Computed values

## non-crystalline InGaZnO₄, Zn atom (bonded to 4 O; 2.48 Å from the defect) at interstitial H (charge +1; as a hydroxyl; nearest metals Ga at 2.4 Å, Zn at 2.5 Å, In at 2.7 Å, Ga at 2.8 Å and In at 3.1 Å)
HSE06 on r2SCAN geometries results
remark: such values missed their lab check; a learned potential made the glass
⁶⁷Zn quadrupole coupling constant (C_Q): 19.1 MHz